Computed values

| Compound | Symmetry | Theory | Result |
|---|---|---|---|
| FeZn5 | No. 65 | r2SCAN + SOC | magnetocrystalline anisotropy energy per unit volume 0.11 MJ/m³; magnetic anisotropy energy (MAE) 0.054 meV per magnetic atom |
| NbCoRu2 | P4/mmm | r2SCAN + SOC | magnetocrystalline anisotropy energy per unit volume 0.25 MJ/m³; magnetic anisotropy energy (MAE) 0.086 meV per magnetic atom |
| Mn3Fe5 | No. 65 | r2SCAN + SOC | magnetocrystalline anisotropy energy per unit volume 0.013 MJ/m³; magnetic anisotropy energy (MAE) 0.0010 meV per magnetic atom |
| AgCrMo2O8 | No. 164 | r2SCAN + SOC | magnetocrystalline anisotropy energy per unit volume 0.11 MJ/m³; magnetic anisotropy energy (MAE) 0.12 meV per magnetic atom |
| MoPd12Sn3 | No. 123 | r2SCAN + SOC | magnetocrystalline anisotropy energy per unit volume 0.23 MJ/m³; magnetic anisotropy energy (MAE) 0.37 meV per magnetic atom |
| Mn2FeZnC | No. 123 | r2SCAN + SOC | magnetocrystalline anisotropy energy per unit volume 0.24 MJ/m³; magnetic anisotropy energy (MAE) 0.029 meV per magnetic atom |
| CaFe2Ga | No. 51 | r2SCAN + SOC | magnetocrystalline anisotropy energy per unit volume 0.34 MJ/m³; magnetic anisotropy energy (MAE) 0.077 meV per magnetic atom; anisotropy field 1.2 T; dimensionless magnetic hardness (κ) 0.88; theoretical maximum energy product 111 kJ/m³ |
| MnCoGa2 | P4/mmm | r2SCAN + SOC | magnetocrystalline anisotropy energy per unit volume 0.37 MJ/m³; magnetic anisotropy energy (MAE) 0.059 meV per magnetic atom; anisotropy field 1.6 T; dimensionless magnetic hardness (κ) 1.17; theoretical maximum energy product 68 kJ/m³ |
| FePd3Zn2 | No. 123 | r2SCAN + SOC | magnetocrystalline anisotropy energy per unit volume -0.55 MJ/m³; magnetic anisotropy energy (MAE) -0.29 meV per magnetic atom |
| Fe4Co | No. 139 | r2SCAN + SOC | magnetocrystalline anisotropy energy per unit volume 0.0038 MJ/m³; magnetic anisotropy energy (MAE) 0.0003 meV per magnetic atom |
| Ti2MnCo3 | No. 164 | r2SCAN + SOC | magnetocrystalline anisotropy energy per unit volume -0.074 MJ/m³; magnetic anisotropy energy (MAE) -0.0088 meV per magnetic atom |
| dichromium tritelluride | No. 148 | r2SCAN + SOC | magnetocrystalline anisotropy energy per unit volume 1.12 MJ/m³; magnetic anisotropy energy (MAE) 0.44 meV per magnetic atom; anisotropy field 5.0 T; dimensionless magnetic hardness (κ) 2.12; theoretical maximum energy product 63 kJ/m³ |
| NiRh2Ir2 | No. 71 | r2SCAN + SOC | magnetocrystalline anisotropy energy per unit volume 0.14 MJ/m³; magnetic anisotropy energy (MAE) 0.058 meV per magnetic atom; magnetic polarization J (spin only) 0.10 T |
| Sc2CoPdC | No. 123 | r2SCAN + SOC | magnetocrystalline anisotropy energy per unit volume 0.12 MJ/m³; magnetic anisotropy energy (MAE) 0.055 meV per magnetic atom |
| LaCrB4 | No. 55 | r2SCAN + SOC | magnetocrystalline anisotropy energy per unit volume 0.013 MJ/m³; magnetic anisotropy energy (MAE) 0.0055 meV per magnetic atom |
| FeNiIr2 | I-4m2 | r2SCAN + SOC | magnetocrystalline anisotropy energy per unit volume 3.89 MJ/m³; magnetic anisotropy energy (MAE) 0.62 meV per magnetic atom; anisotropy field 11 T; dimensionless magnetic hardness (κ) 2.44; theoretical maximum energy product 163 kJ/m³ |
| Mg4NiRh5 | No. 123 | r2SCAN + SOC | magnetocrystalline anisotropy energy per unit volume 0.44 MJ/m³; magnetic anisotropy energy (MAE) 0.13 meV per magnetic atom |
| FeNi6Sb | P-6m2 | r2SCAN + SOC | magnetocrystalline anisotropy energy per unit volume 0.044 MJ/m³; magnetic anisotropy energy (MAE) 0.0064 meV per magnetic atom |
| SrMg2VF8 | No. 65 | r2SCAN + SOC | magnetocrystalline anisotropy energy per unit volume 0.021 MJ/m³; magnetic anisotropy energy (MAE) 0.021 meV per magnetic atom |
| V15WFe4 | No. 123 | r2SCAN + SOC | magnetocrystalline anisotropy energy per unit volume -0.54 MJ/m³; magnetic anisotropy energy (MAE) -0.062 meV per magnetic atom |
| Mn3V3Se8 | R-3m | r2SCAN + SOC | magnetocrystalline anisotropy energy per unit volume 0.55 MJ/m³; magnetic anisotropy energy (MAE) 0.18 meV per magnetic atom; anisotropy field 1.8 T; dimensionless magnetic hardness (κ) 1.10; theoretical maximum energy product 115 kJ/m³ |
| Co5In | No. 65 | r2SCAN + SOC | magnetocrystalline anisotropy energy per unit volume 0.50 MJ/m³; magnetic anisotropy energy (MAE) 0.047 meV per magnetic atom; anisotropy field 0.86 T; dimensionless magnetic hardness (κ) 0.55; theoretical maximum energy product 416 kJ/m³ |
| Rb2TcI2Br4 | No. 12 | r2SCAN + SOC | magnetocrystalline anisotropy energy per unit volume 0.0013 MJ/m³; magnetic anisotropy energy (MAE) 0.0026 meV per magnetic atom |
| Ti6VIn | No. 166 | r2SCAN + SOC | magnetocrystalline anisotropy energy per unit volume -0.029 MJ/m³; magnetic anisotropy energy (MAE) -0.0087 meV per magnetic atom |
| L21 Fe2VGe | - | r2SCAN + SOC | magnetocrystalline anisotropy energy per unit volume -0.71 MJ/m³; magnetic anisotropy energy (MAE) -0.11 meV per magnetic atom |
| Ni9Ga2Al | No. 123 | r2SCAN + SOC | magnetocrystalline anisotropy energy per unit volume -0.011 MJ/m³; magnetic anisotropy energy (MAE) -0.0010 meV per magnetic atom |
| V2Ni3Ru | No. 65 | r2SCAN + SOC | magnetocrystalline anisotropy energy per unit volume 0.025 MJ/m³; magnetic anisotropy energy (MAE) 0.0037 meV per magnetic atom |
| Sc6Co5Rh | No. 65 | r2SCAN + SOC | magnetocrystalline anisotropy energy per unit volume 0.0043 MJ/m³; magnetic anisotropy energy (MAE) 0.0010 meV per magnetic atom |
| Y3SnCN | No. 164 | r2SCAN + SOC | magnetocrystalline anisotropy energy per unit volume 0.016 MJ/m³ |
| AgPdV2S4 | No. 164 | r2SCAN + SOC | magnetocrystalline anisotropy energy per unit volume 0.019 MJ/m³; magnetic anisotropy energy (MAE) 0.0081 meV per magnetic atom |
| V2Mn | I4/mmm | r2SCAN + SOC | magnetocrystalline anisotropy energy per unit volume -0.0008 MJ/m³; magnetic anisotropy energy (MAE) -0.0001 meV per magnetic atom |
| HfMnSb | No. 62 | r2SCAN + SOC | magnetocrystalline anisotropy energy per unit volume 0.66 MJ/m³; magnetic anisotropy energy (MAE) 0.24 meV per magnetic atom |